Relaxed structures from a DFT study of Hf(MeCp)2Me(OMe) adsorbed on bare Ru(0001)

They can include metastable forms and reference structures, such as a clean host or a free molecule. Learned potentials proposed many of the starting structures, and made any amorphous part.

A slab (C14H20HfORu100), relaxed in r2SCAN+rVV10 with the first 50 atoms held:
136
Lattice="13.485 0 0 -6.7425 11.6784 0 0 0 30" pbc="T T F"
Ru 0 1.557 5
Ru 2.697 1.557 5
Ru 5.394 1.557 5
Ru 8.091 1.557 5
Ru 10.788 1.557 5
Ru -1.349 3.893 5
Ru 1.349 3.893 5
Ru 4.045 3.893 5
Ru 6.742 3.893 5
Ru 9.44 3.893 5
Ru -2.697 6.229 5
Ru 0 6.229 5
Ru 2.697 6.229 5
Ru 5.394 6.229 5
Ru 8.091 6.229 5
Ru -4.045 8.564 5
Ru -1.349 8.564 5
Ru 1.349 8.564 5
Ru 4.045 8.564 5
Ru 6.742 8.564 5
Ru -5.394 10.9 5
Ru -2.697 10.9 5
Ru 0 10.9 5
Ru 2.697 10.9 5
Ru 5.394 10.9 5
Ru 1.349 0.779 7.126
Ru 4.045 0.779 7.126
Ru 6.742 0.779 7.126
Ru 9.44 0.779 7.126
Ru 12.136 0.779 7.126
Ru 0 3.114 7.126
Ru 2.697 3.114 7.126
Ru 5.394 3.114 7.126
Ru 8.091 3.114 7.126
Ru 10.788 3.114 7.126
Ru -1.349 5.45 7.126
Ru 1.349 5.45 7.126
Ru 4.045 5.45 7.126
Ru 6.742 5.45 7.126
Ru 9.44 5.45 7.126
Ru -2.697 7.786 7.126
Ru 0 7.786 7.126
Ru 2.697 7.786 7.126
Ru 5.394 7.786 7.126
Ru 8.091 7.786 7.126
Ru -4.045 10.121 7.126
Ru -1.349 10.121 7.126
Ru 1.349 10.121 7.126
Ru 4.045 10.121 7.126
Ru 6.742 10.121 7.126
Ru 0.005 1.553 9.248
Ru -1.353 3.891 9.242
Ru 6.741 3.893 9.249
Ru -2.699 6.229 9.25
Ru 0.002 6.232 9.244
Ru 2.694 6.212 9.242
Ru 8.091 6.228 9.242
Ru -4.047 8.569 9.237
Ru -1.348 8.561 9.247
Ru 1.339 8.561 9.236
Ru 4.06 8.564 9.227
Ru 10.78 1.54 9.283
Ru 2.693 1.555 9.252
Ru 5.397 1.557 9.25
Ru 8.091 1.553 9.272
Ru 1.346 3.898 9.255
Ru 4.049 3.889 9.253
Ru 9.441 3.897 9.255
Ru 5.393 6.229 9.256
Ru 6.732 8.573 9.256
Ru -5.402 10.9 9.261
Ru -2.703 10.895 9.253
Ru -0.006 10.904 9.261
Ru 2.707 10.915 9.264
Ru 5.4 10.902 9.278
Ru 1.387 0.792 11.299
Ru 4.051 0.778 11.302
Ru 6.692 0.764 11.296
Ru 0.031 3.147 11.286
Ru 2.707 3.112 11.299
Ru 5.368 3.117 11.294
Ru 8.089 3.134 11.331
Ru 10.797 3.159 11.275
Ru 1.343 5.444 11.298
Ru 4.049 5.435 11.297
Ru -1.348 5.457 11.299
Ru 6.725 5.471 11.291
Ru 9.46 5.485 11.295
Ru 5.419 7.74 11.295
Ru -2.697 7.787 11.303
Ru -0.042 7.769 11.293
Ru 2.71 7.757 11.295
Ru 8.106 7.75 11.284
Ru -4.013 10.117 11.29
Ru -1.371 10.123 11.305
Ru 1.313 10.108 11.296
Ru 9.421 0.795 11.392
Ru 12.153 0.876 11.384
Ru 3.963 10.054 11.4
Ru 6.763 10.102 11.408
H 8.795 3.677 13.135
H 2.651 8.068 13.129
C 2.857 9.219 13.063
H 7.683 9.407 13.128
H 1.849 9.665 13.304
H 8.156 0.251 13.495
O 12.219 1.21 13.527
H 7.23 2.791 13.549
H 0.089 2.758 13.708
Hf 4.866 11.021 13.718
H 1.41 0.738 13.775
C 8.2 3.134 13.94
C 6.941 9.729 13.903
H 5.589 7.951 14.013
C 8.946 0.677 14.117
H -1.618 3.168 14.052
H 3.349 9.237 14.055
C -0.85 2.396 14.162
C 8.978 2.024 14.525
C 5.93 8.881 14.453
H 7.999 3.94 14.648
C 1.492 0.157 14.707
H -4.263 11.369 14.681
C 7.173 10.801 14.821
C 2.987 11.587 15.072
H -0.682 2.201 15.226
H 2.683 10.592 15.382
H 1.459 0.859 15.541
C 5.469 9.478 15.637
C 9.794 2.123 15.674
C 6.237 10.66 15.859
C 10.215 0.853 16.032
H 10.028 3.044 16.19
H 4.698 9.095 16.289
H 6.143 11.326 16.703
H 10.785 0.602 16.916

The free adsorbate (C14H20HfO), relaxed in r2SCAN+rVV10:
36
C14H20HfO
Hf -0.211 -0.341 0.053
C 1.564 -1.117 1.622
C 2.279 -0.74 0.459
C 3.274 0.369 0.364
C 1.89 -1.62 -0.573
C 0.973 -2.564 -0.043
C 0.779 -2.261 1.317
H 1.648 -0.639 2.587
H 3.522 0.591 -0.673
H 4.201 0.093 0.874
H 2.905 1.286 0.825
H 2.226 -1.571 -1.599
H 0.495 -3.359 -0.594
H 0.133 -2.788 2.002
C -1.249 1.264 1.674
C -2.105 1.284 0.543
C -2.335 2.439 -0.372
C -2.693 0.003 0.448
C -2.229 -0.794 1.523
C -1.343 -0.009 2.287
H -0.635 2.089 2.008
H -2.683 2.103 -1.35
H -1.415 3.006 -0.521
H -3.09 3.115 0.037
H -3.38 -0.314 -0.321
H -2.497 -1.823 1.711
H -0.815 -0.326 3.173
C -1.179 -1.361 -1.71
H -1.845 -0.657 -2.221
H -0.425 -1.68 -2.437
H -1.778 -2.243 -1.46
C 1.232 1.727 -1.956
O 0.423 1.176 -0.968
H 0.613 2.164 -2.747
H 1.885 0.975 -2.418
H 1.864 2.521 -1.543

A slab (C14H20HfORu100), relaxed in rev-vdW-DF2 with the first 50 atoms held:
136
Lattice="13.5565 0 0 -6.7782 11.7403 0 0 0 30.159" pbc="T T F"
Ru 0 1.565 5.027
Ru 2.711 1.565 5.027
Ru 5.423 1.565 5.027
Ru 8.134 1.565 5.027
Ru 10.845 1.565 5.027
Ru -1.356 3.914 5.027
Ru 1.356 3.914 5.027
Ru 4.066 3.914 5.027
Ru 6.778 3.914 5.027
Ru 9.49 3.914 5.027
Ru -2.711 6.262 5.027
Ru 0 6.262 5.027
Ru 2.711 6.262 5.027
Ru 5.423 6.262 5.027
Ru 8.134 6.262 5.027
Ru -4.066 8.609 5.027
Ru -1.356 8.609 5.027
Ru 1.356 8.609 5.027
Ru 4.066 8.609 5.027
Ru 6.778 8.609 5.027
Ru -5.423 10.958 5.027
Ru -2.711 10.958 5.027
Ru 0 10.958 5.027
Ru 2.711 10.958 5.027
Ru 5.423 10.958 5.027
Ru 1.356 0.783 7.164
Ru 4.066 0.783 7.164
Ru 6.778 0.783 7.164
Ru 9.49 0.783 7.164
Ru 12.2 0.783 7.164
Ru 0 3.131 7.164
Ru 2.711 3.131 7.164
Ru 5.423 3.131 7.164
Ru 8.134 3.131 7.164
Ru 10.845 3.131 7.164
Ru -1.356 5.479 7.164
Ru 1.356 5.479 7.164
Ru 4.066 5.479 7.164
Ru 6.778 5.479 7.164
Ru 9.49 5.479 7.164
Ru -2.711 7.827 7.164
Ru 0 7.827 7.164
Ru 2.711 7.827 7.164
Ru 5.423 7.827 7.164
Ru 8.134 7.827 7.164
Ru -4.066 10.175 7.164
Ru -1.356 10.175 7.164
Ru 1.356 10.175 7.164
Ru 4.066 10.175 7.164
Ru 6.778 10.175 7.164
Ru 10.837 1.549 9.333
Ru 0.004 1.561 9.296
Ru 2.706 1.563 9.299
Ru 5.426 1.566 9.297
Ru 8.136 1.561 9.322
Ru -1.361 3.911 9.289
Ru 1.353 3.92 9.301
Ru 4.071 3.911 9.299
Ru 6.775 3.914 9.297
Ru 9.491 3.918 9.302
Ru 2.708 6.245 9.29
Ru -2.715 6.263 9.297
Ru 0.002 6.267 9.291
Ru 5.421 6.262 9.302
Ru 8.133 6.262 9.289
Ru -4.069 8.615 9.285
Ru -1.355 8.606 9.296
Ru 1.346 8.607 9.285
Ru 4.081 8.61 9.277
Ru 6.768 8.619 9.303
Ru -5.432 10.958 9.309
Ru -2.717 10.953 9.301
Ru -0.005 10.962 9.309
Ru 2.72 10.974 9.313
Ru 5.428 10.961 9.328
Ru 0.03 3.165 11.342
Ru 10.854 3.178 11.337
Ru 8.148 7.795 11.345
Ru 1.391 0.795 11.359
Ru 4.071 0.782 11.363
Ru 6.726 0.77 11.357
Ru 2.718 3.128 11.36
Ru 5.398 3.133 11.355
Ru 8.131 3.151 11.39
Ru -1.355 5.485 11.359
Ru 1.349 5.473 11.359
Ru 4.069 5.465 11.358
Ru 6.762 5.5 11.352
Ru 9.507 5.514 11.355
Ru -2.713 7.829 11.364
Ru -0.043 7.811 11.355
Ru 2.724 7.797 11.354
Ru 5.447 7.783 11.356
Ru -4.039 10.171 11.352
Ru -1.379 10.176 11.365
Ru 1.318 10.164 11.357
Ru 9.474 0.8 11.461
Ru 12.219 0.88 11.451
Ru 3.988 10.107 11.457
Ru 6.794 10.159 11.464
C 2.861 9.266 13.115
H 8.819 3.69 13.197
H 2.651 8.106 13.194
H 7.721 9.439 13.247
H 1.847 9.719 13.357
H 8.195 0.263 13.554
O 12.295 1.208 13.61
H 7.242 2.819 13.658
H 0.102 2.761 13.806
Hf 4.904 11.075 13.79
H 1.482 0.662 13.893
C 8.23 3.154 14.027
C 6.974 9.759 14.02
H 5.602 7.982 14.096
H 3.364 9.294 14.109
C 8.997 0.692 14.172
H -1.616 3.173 14.151
C -0.843 2.394 14.26
C 5.94 8.918 14.546
C 9.015 2.04 14.602
H 8.057 3.977 14.736
C 1.496 0.118 14.859
C 7.192 10.835 14.943
H -4.293 11.376 14.915
C 3.004 11.654 15.127
H -0.678 2.188 15.33
H 2.687 10.653 15.433
H 1.422 0.856 15.669
C 5.454 9.521 15.724
C 9.824 2.129 15.762
C 6.228 10.701 15.964
C 10.252 0.852 16.109
H 10.045 3.051 16.3
H 4.662 9.139 16.365
H 6.119 11.372 16.813
H 10.817 0.593 17.003

A slab (C14H20HfORu100), relaxed in vdW-DF2 with the first 50 atoms held:
136
Lattice="13.9732 0 0 -6.9866 12.1011 0 0 0 31.086" pbc="T T F"
Ru 0 1.613 5.181
Ru 2.795 1.613 5.181
Ru 5.589 1.613 5.181
Ru 8.384 1.613 5.181
Ru 11.178 1.613 5.181
Ru -1.398 4.034 5.181
Ru 1.398 4.034 5.181
Ru 4.191 4.034 5.181
Ru 6.986 4.034 5.181
Ru 9.782 4.034 5.181
Ru -2.795 6.455 5.181
Ru 0 6.455 5.181
Ru 2.795 6.455 5.181
Ru 5.589 6.455 5.181
Ru 8.384 6.455 5.181
Ru -4.191 8.874 5.181
Ru -1.398 8.874 5.181
Ru 1.398 8.874 5.181
Ru 4.191 8.874 5.181
Ru 6.986 8.874 5.181
Ru -5.589 11.295 5.181
Ru -2.795 11.295 5.181
Ru 0 11.295 5.181
Ru 2.795 11.295 5.181
Ru 5.589 11.295 5.181
Ru 1.398 0.807 7.384
Ru 4.191 0.807 7.384
Ru 6.986 0.807 7.384
Ru 9.782 0.807 7.384
Ru 12.575 0.807 7.384
Ru 0 3.227 7.384
Ru 2.795 3.227 7.384
Ru 5.589 3.227 7.384
Ru 8.384 3.227 7.384
Ru 11.178 3.227 7.384
Ru -1.398 5.647 7.384
Ru 1.398 5.647 7.384
Ru 4.191 5.647 7.384
Ru 6.986 5.647 7.384
Ru 9.782 5.647 7.384
Ru -2.795 8.068 7.384
Ru 0 8.068 7.384
Ru 2.795 8.068 7.384
Ru 5.589 8.068 7.384
Ru 8.384 8.068 7.384
Ru -4.191 10.487 7.384
Ru -1.398 10.487 7.384
Ru 1.398 10.487 7.384
Ru 4.191 10.487 7.384
Ru 6.986 10.487 7.384
Ru -0.007 1.608 9.593
Ru 2.791 1.613 9.584
Ru 5.586 1.616 9.583
Ru 8.385 1.613 9.6
Ru 11.175 1.597 9.614
Ru -1.403 4.035 9.574
Ru 1.393 4.04 9.589
Ru 4.193 4.036 9.584
Ru 6.985 4.032 9.584
Ru 9.778 4.039 9.586
Ru 2.788 6.446 9.591
Ru -2.8 6.457 9.585
Ru -0.003 6.457 9.577
Ru 5.587 6.453 9.585
Ru 8.383 6.452 9.577
Ru -4.191 8.878 9.574
Ru -1.402 8.872 9.583
Ru 1.392 8.876 9.574
Ru 4.202 8.889 9.577
Ru 6.971 8.886 9.582
Ru -5.601 11.295 9.586
Ru -2.802 11.294 9.581
Ru -0.009 11.3 9.586
Ru 2.814 11.301 9.596
Ru 5.577 11.298 9.613
Ru 1.432 0.812 11.7
Ru 4.191 0.805 11.707
Ru 6.957 0.803 11.701
Ru 2.796 3.228 11.707
Ru 5.577 3.231 11.707
Ru 8.384 3.234 11.715
Ru 0.022 3.259 11.688
Ru 11.163 3.268 11.688
Ru 1.381 5.641 11.71
Ru 4.194 5.628 11.706
Ru -1.399 5.651 11.709
Ru 6.979 5.662 11.707
Ru 9.781 5.662 11.709
Ru 2.811 8.05 11.7
Ru 5.636 8.035 11.701
Ru -2.799 8.072 11.71
Ru -0.028 8.064 11.7
Ru 8.387 8.061 11.692
Ru -4.198 10.485 11.699
Ru -1.412 10.489 11.711
Ru 1.332 10.507 11.674
Ru 6.991 10.467 11.74
Ru 9.761 0.814 11.753
Ru 12.584 0.87 11.815
Ru 4.143 10.418 11.982
H 2.933 8.349 13.678
C 3.211 9.441 13.797
O 12.692 1.099 14.119
H 8.723 3.468 14.142
H 2.29 9.923 14.132
H 7.983 9.583 14.174
H 8.597 0.089 14.325
H -0.007 2.729 14.37
Hf 5.183 11.298 14.441
H 1.664 0.475 14.475
H 7.321 2.562 14.728
H -1.732 3.035 14.726
H 3.843 9.305 14.69
C -0.917 2.314 14.816
C 9.277 0.534 15.038
C 8.301 2.943 15.022
C 7.34 9.954 14.957
H 5.907 8.261 15.237
C 1.67 0.059 15.49
C 9.207 1.848 15.505
C 6.257 9.234 15.55
H -4.339 11.69 15.625
C -6.422 11.158 15.701
H 8.157 3.711 15.787
C 3.278 11.889 15.838
H -0.746 2.087 15.869
H 1.592 0.889 16.195
H 3.013 10.884 16.164
C 10.112 1.97 16.617
C 5.767 10.009 16.633
C 6.567 11.19 16.72
C 10.704 0.746 16.859
H 10.271 2.879 17.182
H 4.958 9.743 17.296
H 6.461 11.975 17.452
H 11.364 0.521 17.681
